Calculated properties

chromium tetraboride (101) [Pnnm]/BaMg2As2(0001) [P-3m1]
functional: r²SCAN+rVV10
remark: this method failed a lab check: work of separation
interface separation energy: 1.17 J m⁻²

P6/mmm HfB2(11-20) on P63mc GaN(11-20)
functional: r²SCAN+rVV10
remark: this method failed a lab check: work of separation
interface separation energy: 3.00 J m⁻²

hafnium oxide (101) [P42/nmc]/SrAu2O4(100) [I41/a]
functional: r²SCAN+rVV10
interface separation energy: 2.03 J m⁻²
shortest nearest-neighbor distance across the interface: 1.96 Å
interfacial dipole shift: -0.0174 eV

aluminum nitride (10-10) [P63mc]/CsAgO(100) [I4/m], coincidence cell 2
functional: r²SCAN+rVV10
interface separation energy: 1.08 J m⁻²
shortest nearest-neighbor distance across the interface: 1.73 Å
interfacial dipole shift: 1.75 eV

InGaO3(0001) [P63/mmc]/indium monoselenide (0001) [P63/mmc]
functional: r²SCAN+rVV10
interface separation energy: 0.294 J m⁻²
shortest nearest-neighbor distance across the interface: 3.03 Å
interfacial dipole shift: 0.606 eV

strontium disulfide (112) [I4/mcm]/calcium stannate (010) [Pnma]
functional: r²SCAN+rVV10
interface separation energy: 1.22 J m⁻²
shortest nearest-neighbor distance across the interface: 2.46 Å
interfacial dipole shift: -0.0660 eV

molybdenum dioxide (100) [P21/c]/sodium telluride (111) [Fm-3m]
functional: r²SCAN+rVV10
remark: this method failed a lab check: work of separation
interface separation energy: 0.634 J m⁻²

potassium(110) [Im-3m]/zinc fluoride (100) [P42/mnm]
functional: r²SCAN+rVV10
remark: this method failed a lab check: work of separation
interface separation energy: 1.01 J m⁻²

P42/mnm IrO2(101) on P42/mnm ZnSb2O6(101), fit 2
functional: r²SCAN+rVV10
remark: this method failed a lab check: work of separation
interface separation energy: 1.56 J m⁻²

Fm-3m Pt(100) on R32 Ni3S2(10-11)
functional: r²SCAN+rVV10
interface separation energy: 2.76 J m⁻²
shortest nearest-neighbor distance across the interface: 2.38 Å
ΔΦ (Pt relative to Ni3S2): 1.08 eV

magnesium(0001) [P63/mmc]/ditantalum boride (001) [I4/mcm]
functional: r²SCAN+rVV10
interface separation energy: 2.51 J m⁻²
shortest nearest-neighbor distance across the interface: 2.89 Å
ΔΦ (Mg relative to Ta2B): -1.16 eV

potassium chloride (100) [Fm-3m]/tin disulfide (0001) [P-3m1]
functional: r²SCAN+rVV10
interface separation energy: 0.211 J m⁻²
shortest nearest-neighbor distance across the interface: 3.49 Å
interfacial dipole shift: -0.0651 eV

Nb3TeI7 bilayer
functional: r²SCAN+rVV10
separation work: 0.262 J m⁻²
shear-mode force constant per unit area: 14.3 GPa/nm
gap between the layers' outermost nuclei: 3.08 Å

potassium antimonide (10-10) [P63/mmc]/Rb2PtS2(011) [Immm]
functional: r²SCAN+rVV10
interface separation energy: 0.351 J m⁻²
shortest nearest-neighbor distance across the interface: 3.07 Å
interfacial dipole shift: 0.384 eV

P-3m1 Ta2C(10-10) on Pnma Nb2C(100)
functional: r²SCAN+rVV10
interface separation energy: 7.81 J m⁻²
shortest nearest-neighbor distance across the interface: 2.19 Å
ΔΦ (Ta2C relative to Nb2C): 0.364 eV

zinc selenide (110) [F-43m]/copper aluminum diselenide (110) [I-42d]
functional: r²SCAN+rVV10
interface separation energy: 1.12 J m⁻²
shortest nearest-neighbor distance across the interface: 2.37 Å
interfacial dipole shift: -0.308 eV

Ta2Ni(101) [I4/mcm]/zinc tungstate (110) [P2/c]
functional: r²SCAN+rVV10
remark: this method failed a lab check: work of separation
interface separation energy: 2.62 J m⁻²

P63mc AlN(10-10) on Pmc21 AlInN2(100) [wurtzite (11-20)], fit 2
functional: r²SCAN+rVV10
interface separation energy: 2.23 J m⁻²
shortest nearest-neighbor distance across the interface: 1.90 Å
interfacial dipole shift: -0.144 eV

P4mm PbTiO3(100) on P-4m2 Si3Ge(210) [diamond structure (310)]
functional: r²SCAN+rVV10
interface separation energy: 1.34 J m⁻²
shortest nearest-neighbor distance across the interface: 1.68 Å
interfacial dipole shift: -1.10 eV

P6/mmm YCu5(10-10) on P63mc AlN(11-20)
functional: r²SCAN+rVV10
remark: this method failed a lab check: work of separation
interface separation energy: 2.00 J m⁻²

P63/mmc Mg(0001) on R-3c Ni3C(10-14)
functional: r²SCAN+rVV10
interface separation energy: 2.98 J m⁻²
shortest nearest-neighbor distance across the interface: 2.42 Å
ΔΦ (Mg relative to Ni3C): -0.515 eV

calcium fluoride (110) [Fm-3m]/CuBSe2(101) [I-42d], coincidence cell 2
functional: r²SCAN+rVV10
interface separation energy: 0.415 J m⁻²
shortest nearest-neighbor distance across the interface: 2.05 Å
interfacial dipole shift: -1.45 eV

calcium cyanamide (01-12) [R-3m]/SiC2N4(110) [Pn-3m]
functional: r²SCAN+rVV10
interface separation energy: 0.759 J m⁻²
shortest nearest-neighbor distance across the interface: 1.73 Å
interfacial dipole shift: -0.793 eV

tungsten monoboride (001) [I41/amd]/V2B3(010) [Cmcm]
functional: r²SCAN+rVV10
interface separation energy: 5.82 J m⁻²
shortest nearest-neighbor distance across the interface: 2.07 Å
ΔΦ (WB relative to V2B3): 0.570 eV